First-principles data

At the r²SCAN+rVV10 level, initially bare diamond(100), with symmetric dimers (2×1), after adsorbing 11.9 HF per nm² (simulation cell with a 1.01 nm² cross-section parallel to the surface) (remark: r2SCAN+rVV10's magnetism here may be an artefact; this method missed its lab check on level shifts) shows a highest occupied level of the slab's upper half (relative to vacuum) of -7.19 eV and a lowest unoccupied level of the slab's upper half (relative to vacuum) of -1.77 eV.
At the hybrid DFT (HSE06) level, Tc replacing Hf in monoclinic hafnium oxide (charge 0, spin 3/2, about C1 symmetry, nucleus: O with 1 Tc at 2.02 Å and 2 Hf at 2.10 to 2.16 Å, 2.02 Å from the atom with the most spin) shows an isotropic ¹⁷O hyperfine coupling a of 0.30 MHz, an axial ¹⁷O hyperfine coupling b (A∥ = a + 2b) of 2.82 MHz, a quadrupole coupling eQVzz/h of ¹⁷O of -3.87 MHz, a field-gradient asymmetry η of 0.31, a net spin on the atom (in its Voronoi cell) of 0.088 electrons and a net p spin on the atom (in its PAW sphere) of 0.044 electrons.
According to transition-state theory with Eckart tunneling on CCSD(T)//ωB97X-D3(BJ), the gas-phase protolysis SiH2Cl2 + PH3 → PH2SiHCl2 + H2 (remark: the same calculation in ωB97M-V missed its lab check on rates) has a log10 of the rate constant in cm³ molecule⁻¹ s⁻¹ (100 °C, high-pressure limit) of -46.0, a log10 of the rate constant in cm³ molecule⁻¹ s⁻¹ (200 °C, high-pressure limit) of -39.4, a log10 of the rate constant in cm³ molecule⁻¹ s⁻¹ (300 °C, high-pressure limit) of -34.9 and a log10 of the rate constant in cm³ molecule⁻¹ s⁻¹ (400 °C, high-pressure limit) of -31.6.
At the RPBE level, a Si dangling bond backed by two O and one Ge near the interface of SiO₂ on the (001) face of Ge (1.1 Å into the amorphous SiO2 from interface 2, total charge 0, reaction: Si• + H2 → Si-H + H) (remark: one path at one site in one model; the bonds that change differ from those named; the released atom ends up bonded, not free; an end point may not be fully relaxed; the path dips below its start; the same calculation in HSE06 missed its lab check) shows an energy of the initial state relative to the neutral dangling bond alone and H2 in the gas of -0.31 eV.
According to rev-vdW-DF2//r²SCAN+rVV10, the ligand transfer F* + SiFCl3 → Cl* + SiF2Cl2, which hands Cl to a top Zn atom (originally bonded to 4 F and 1 O) on fluorinated wurtzite ZnO (10-10) surface with an F coverage of 11.9 nm⁻² (simulation cell with a 1.34 nm² cross-section parallel to the surface) (remark: not checked against measurements; the surface is metastable, as it has a lower form) has an adsorption energy before reaction (negative if bound) of -0.38 eV, a reaction energy (from the separated reactants to the separated products) of -1.02 eV, a reaction energy (from the separated reactants to the adsorbed products, before desorption) of -1.34 eV and a desorption energy of the gaseous product of 0.32 eV.
According to DFT (r2SCAN), an In atom (bonded to 5 O; 3.60 Å from the defect) at an O vacancy holding one H (charge +1; as H on metal; the missing O was bonded to 1 Ga and 2 Zn; nearest metals Ga at 1.8 Å, Zn at 1.9 Å, Zn at 2.1 Å, Zn at 2.9 Å and Ga at 3.3 Å) in amorphous mixed oxide of indium, gallium and zinc in the atomic proportions 2:1:3 (remark: such values missed their lab check, which had only other elements; a learned potential made the glass) has a quadrupole coupling C_Q of ¹¹⁵In of -222 MHz and a field-gradient asymmetry η of 0.70.
At the hybrid DFT (HSE06) level, a zirconium-on-zinc substitution (Zr_Zn) in tetragonal MgZnSe₂ (magnesium zinc selenide) in P-4m2 (atomically ordered alloy) (remark: less sure for a partly filled d or f shell; the host's gap may be too narrow) shows a transition level above valence band (+2/+1) of 1.55 eV, a transition level below conduction band (+2/+1) of 1.40 eV, a transition level above valence band (+1/0) of 2.63 eV and a transition level below conduction band (+1/0) of 0.31 eV.
At the rev-vdW-DF2 level, the dissociation of adsorbed RhCl(CO)₂ into adsorbed Rh(CO)₂ and Cl on C₂H₅-precovered Al/Rh-terminated RhAl(110) (4.0 C₂H₅/nm²) (1.01 nm² of surface per periodic cell) (remark: this method missed its lab check on clean surfaces' barriers; the clean surface's value is doubtful) shows an energy of the transition state less that on the clean surface, both relative to the gas of 0.26 eV.
According to dielectric-dependent range-separated hybrid r²SCAN, freestanding 1T-SnSe₂ monolayer with one Pt adatom has a most stable charge with Fermi level in mid gap of 0.00 e, a highest stable charge of 2 e and a lowest stable charge of 0.00 e.
At the HSE06 on r²SCAN geometries level, a Ga atom (bonded to 4 O; to 5 O without the defect; 3.35 Å from the defect) at interstitial H (charge +1; as a hydroxyl; nearest metals Ga at 2.3 Å, Ga at 2.4 Å, Ga at 2.6 Å, Ga at 3.3 Å and Ga at 3.3 Å) in amorphous Ga-Zn oxide (Ga:Zn = 2:1) (remark: such values missed their lab check; a learned potential made the glass; the sign means little, as η is near 1) shows a quadrupole coupling C_Q of ⁷¹Ga of -20.5 MHz.
According to HSE06-D3(BJ)//r²SCAN+rVV10, the reaction CH2* → CH* + H* (decomposition of an adsorbed fragment; the group's H moves to a surface Ge atom that is two bonds from its site) bridging the two atoms of one dimer (Ge and Ge) on Ge(001)-(2×1) with no spectator adsorbates around the reaction site (cell cross-section 2.56 nm² parallel to the surface) (remark: not checked against measurements; other bonds change too; the initial surface has a lower form; the surface rearranged as it relaxed) has a reaction energy of 1.35 eV.
At the ωB97X-D3(BJ) level, the product complex of the gas-phase silylation Ir(acac)3 + SiH4 → Ir(SiH3)(acac)2 + Hacac (singlet; Hacac: acetylacetone (enol), acac: acetylacetonate) shows an entropy at 298 K and 1 bar relative to the separated reactants of -113.0 J/(mol K), a O-H distance (additional bond between the two reactants) of 1.61 Å, a O-H Mayer bond order (additional bond between the two reactants) of 0.16 and a total Hirshfeld charge on the first reactant's atoms of -0.08 e.